Calculated properties

Crystal, System, Functional, Remark, Harmonic vibrational wavenumber ν̃ [cm-1], Harmonic wavenumber ν̃ of the deuterated analogue (D instead of H) [cm-1]
hydroxylated (101) face of α-cristobalite SiO2 with 4.9 OH nm⁻² present as single silanols, "band of the skeletal bend at Si bonded to two C, N and O (mixed with the Si-N stretch of N bonded to two C and Si; skeletal bend at N bonded to two C and Si; one mode per cell) at the reacting site after the step O-H* + SiMe3(NC4H8) → O-SiMe2(NC4H8)* + CH4, slab model with a cell area of 1.6 nm²", r2SCAN+rVV10, "such values missed their lab check in r2SCAN+rVV10; the product may have lower forms; less sure, as it couples to atoms that were held", 444, 403